Formula; Space group; System; Functional; Substitution energy E_sub [eV]
Sr-Y-Ag compound Sr2YAg2; P4/mbm; Ag-site In, 1 out of 12; PET-OMAD-S (machine-learned potential); -0.31